Simulation summary

crystal & theory & remark & electronic contribution to the reaction energy [eV] & Gibbs free energy of reaction at 200 °C and 1 bar partial pressure of each gas [eV] & Gibbs free energy of reaction at 300 °C and 1 bar partial pressure of each gas [eV] & Gibbs free energy of reaction at 400 °C and 1 bar partial pressure of each gas [eV] \\
\hline
Mo(C6H6)2 (g) + 3 (CH3)3CNH2 (g) = Mo (s) + 3 CH3CN (g) + 9 C2H4 (g) & rev-vdW-DF2 & this method missed its lab check, putting depositions too far uphill & 9.39 & 1.86 & 0.47 & -0.91 \\